Computed values

BaPt<sub>3</sub>Al<sub>2</sub> (space group No. 191) by r²SCAN -> computed band-gap energy (incl. SOC) 0.00 eV